Simulation summary

We ran r2SCAN meta-GGA on a neutral Te monovacancy (site 1 of 6) in Cd$_{5}$Zn$_{3}$Se$_{2}$Te$_{6}$ in No. 160 (48 atoms/cell) and found that its mean outward displacement of first-shell atoms from the defect site is -0.494 angstrom and its maximum atomic displacement in the host lattice is 0.876 angstrom.
We ran GGA-PBEsol on a neutral Eu monovacancy in EuHg in No. 221 (32 atoms/cell) and found that its mean outward displacement of first-shell atoms from the defect site is 0.031 angstrom and its maximum atomic displacement in the host lattice is 0.088 angstrom.
When a neutral Zn monovacancy (site 2 of 3) in Sc$_{4}$AgZn$_{5}$ in No. 123 (40 atoms/cell) is calculated with r2SCAN meta-GGA, the mean outward displacement of first-shell atoms from the defect site is -0.066 angstrom and the maximum atomic displacement in the host lattice is 0.102 angstrom.
We ran r2SCAN meta-GGA on neutral Al on the In site (site 3 of 3) in In$_{3}$GaAl$_{4}$N$_{8}$ in No. 8 (32 atoms/cell) and found that its mean outward displacement of first-shell atoms from the defect site is -0.190 angstrom and its maximum atomic displacement in the host lattice is 0.215 angstrom.
When a neutral W-on-Ta antisite (site 1 of 2) in V2WTa2C5 in R3m (40-atom cell) is calculated with r2SCAN meta-GGA, the mean outward displacement of first-shell atoms from the defect site is -0.018 angstrom and the maximum atomic displacement in the host lattice is 0.103 angstrom.
When neutral Ti on the Al site (next to 8 Al and 4 Mo) in Ti$_{2}$MoAl$_{5}$ in No. 123 (32 atoms/cell) is calculated with r2SCAN meta-GGA, the mean outward displacement of first-shell atoms from the defect site is 0.033 angstrom and the maximum atomic displacement in the host lattice is 0.143 angstrom.
We ran GGA-PBEsol on neutral Si on the C site (site 2 of 2) in Ge$_{2}$Si$_{3}$C$_{3}$ in No. 38 (32 atoms/cell) and found that its mean outward displacement of first-shell atoms from the defect site is 0.263 angstrom and its maximum atomic displacement in the host lattice is 0.272 angstrom.
When a neutral La monovacancy in LaRhSi$_{3}$ in No. 107 (25 atoms/cell) is calculated with r2SCAN meta-GGA, the mean outward displacement of first-shell atoms from the defect site is -0.066 angstrom and the maximum atomic displacement in the host lattice is 0.137 angstrom.
We ran r2SCAN meta-GGA on a neutral Se monovacancy (4-fold site) in potassium pentaselenide (K$_{2}$Se$_{5}$) in No. 12 (28 atoms/cell) and found that its mean outward displacement of first-shell atoms from the defect site is 0.247 angstrom and its maximum atomic displacement in the host lattice is 1.550 angstrom.
We ran r2SCAN+rVV10 on neutral Te on the Se site (site 3 of 6) in NbW$_{3}$Se$_{6}$Te$_{2}$ in No. 6 (24 atoms/cell) and found that its mean outward displacement of first-shell atoms from the defect site is 0.049 angstrom and its maximum atomic displacement in the host lattice is 0.083 angstrom.
We ran r2SCAN meta-GGA on a neutral F monovacancy (1-fold site) in PdTl$_{2}$F$_{5}$ in No. 123 (32 atoms/cell) and found that its mean outward displacement of first-shell atoms from the defect site is -0.188 angstrom and its maximum atomic displacement in the host lattice is 0.339 angstrom.
We ran r2SCAN+rVV10 on a neutral Te vacancy (site 3 of 5) in W3MoS3Te5 in P1 (24-atom cell) and found that its mean outward displacement of first-shell atoms from the defect site is -0.080 angstrom and its maximum atomic displacement in the host lattice is 0.120 angstrom.
When a neutral Bi monovacancy (site 3 of 3) in bismuth sulfide (Bi$_{2}$S$_{3}$) in No. 2 (30 atoms/cell) is calculated with r2SCAN meta-GGA, the mean outward displacement of first-shell atoms from the defect site is 0.219 angstrom and the maximum atomic displacement in the host lattice is 1.193 angstrom.
When a neutral N monovacancy (next to 3 Mo and 3 Nb) in ZrNb$_{2}$MoN$_{4}$ in No. 156 (32 atoms/cell) is calculated with r2SCAN meta-GGA, the mean outward displacement of first-shell atoms from the defect site is -0.019 angstrom and the maximum atomic displacement in the host lattice is 0.075 angstrom.
We ran r2SCAN meta-GGA on a neutral C monovacancy (next to 6 Nb) in VNbCSn in No. 164 (32 atoms/cell) and found that its mean outward displacement of first-shell atoms from the defect site is -0.032 angstrom and its maximum atomic displacement in the host lattice is 0.049 angstrom.
We ran r2SCAN meta-GGA on a neutral Zr monovacancy in HfZr$_{3}$P$_{4}$ in No. 221 (32 atoms/cell) and found that its mean outward displacement of first-shell atoms from the defect site is -0.059 angstrom and its maximum atomic displacement in the host lattice is 0.060 angstrom.
When a neutral Sn monovacancy in Pd$_{12}$CuSn$_{6}$ in No. 148 (38 atoms/cell) is calculated with r2SCAN meta-GGA, the mean outward displacement of first-shell atoms from the defect site is -0.044 angstrom and the maximum atomic displacement in the host lattice is 0.247 angstrom.
When neutral Ru on the Cu site (site 8 of 8) in RuNiCu$_{8}$Al$_{2}$ in No. 156 (36 atoms/cell) is calculated with r2SCAN meta-GGA (remark: doubtful: the result may have an error that comes from the set-up or the analysis), the mean outward displacement of first-shell atoms from the defect site is 0.014 angstrom.
We ran r2SCAN meta-GGA on a neutral Ti monovacancy (8-fold site) in Ti$_{5}$Ge$_{3}$N in No. 193 (36 atoms/cell) and found that its mean outward displacement of first-shell atoms from the defect site is -0.076 angstrom and its maximum atomic displacement in the host lattice is 0.106 angstrom.
When a neutral Sb monovacancy (site 1 of 2) in In$_{5}$As$_{2}$Sb$_{3}$ in No. 12 (30 atoms/cell) is calculated with r2SCAN meta-GGA, the mean outward displacement of first-shell atoms from the defect site is 0.187 angstrom and the maximum atomic displacement in the host lattice is 0.205 angstrom.
We ran r2SCAN meta-GGA on a neutral C monovacancy in Ge$_{8}$SiC in No. 44 (50 atoms/cell) and found that its mean outward displacement of first-shell atoms from the defect site is 0.149 angstrom and its maximum atomic displacement in the host lattice is 0.281 angstrom.
When a neutral Cu-on-Mn antisite in Mn2Rh9Cu in P4/mmm (48-atom cell) is calculated with r2SCAN meta-GGA, the mean outward displacement of first-shell atoms from the defect site is -0.013 angstrom and the maximum atomic displacement in the host lattice is 0.018 angstrom.
When a neutral Al monovacancy (next to 4 P) in GaAl$_{3}$P$_{3}$Sb in No. 156 (32 atoms/cell) is calculated with r2SCAN meta-GGA, the mean outward displacement of first-shell atoms from the defect site is 0.028 angstrom and the maximum atomic displacement in the host lattice is 0.183 angstrom.
We ran r2SCAN meta-GGA on a neutral Rh vacancy in MgRh3Zn2O8 in R-3m (28-atom cell) and found that its mean outward displacement of first-shell atoms from the defect site is 0.151 angstrom and its maximum atomic displacement in the host lattice is 0.189 angstrom.
When a neutral Hf monovacancy (site 2 of 2) in Hf$_{3}$TaSe$_{8}$ in No. 164 (36 atoms/cell) is calculated with r2SCAN+D3(BJ), the mean outward displacement of first-shell atoms from the defect site is -0.057 angstrom and the maximum atomic displacement in the host lattice is 0.090 angstrom.
When neutral Al on the Mg site in MgAl$_{2}$Se$_{4}$ in No. 111 (28 atoms/cell) is calculated with r2SCAN meta-GGA, the mean outward displacement of first-shell atoms from the defect site is -0.125 angstrom and the maximum atomic displacement in the host lattice is 0.133 angstrom.
When a neutral N monovacancy (next to 3 Nb and 3 Zr) in HfZrNb$_{2}$N$_{4}$ in No. 187 (32 atoms/cell) is calculated with r2SCAN meta-GGA, the mean outward displacement of first-shell atoms from the defect site is 0.011 angstrom and the maximum atomic displacement in the host lattice is 0.046 angstrom.
When neutral P on the N site (site 5 of 7) in Ga$_{6}$Al$_{2}$N$_{7}$P in No. 156 (48 atoms/cell) is calculated with r2SCAN meta-GGA, the mean outward displacement of first-shell atoms from the defect site is 0.303 angstrom and the maximum atomic displacement in the host lattice is 0.353 angstrom.
When a neutral Cu monovacancy (site 1 of 4) in MgCu$_{8}$In$_{3}$ in No. 156 (36 atoms/cell) is calculated with r2SCAN meta-GGA, the mean outward displacement of first-shell atoms from the defect site is -0.063 angstrom and the maximum atomic displacement in the host lattice is 0.072 angstrom.
We ran r2SCAN+rVV10 on a neutral W monovacancy (site 3 of 3) in tungsten diselenide (WSe$_{2}$) in No. 187 (36 atoms/cell) and found that its mean outward displacement of first-shell atoms from the defect site is 0.006 angstrom and its maximum atomic displacement in the host lattice is 0.070 angstrom.
We ran r2SCAN meta-GGA on neutral Nb on the Zr site in Zr$_{2}$NbPt$_{9}$ in No. 123 (24 atoms/cell) and found that its mean outward displacement of first-shell atoms from the defect site is -0.017 angstrom and its maximum atomic displacement in the host lattice is 0.026 angstrom.
We ran GGA-PBEsol on a neutral F monovacancy (site 4 of 6) in Ag$_{3}$SbF$_{12}$ in No. 2 (32 atoms/cell) and found that its mean outward displacement of first-shell atoms from the defect site is 0.002 angstrom and its maximum atomic displacement in the host lattice is 0.230 angstrom.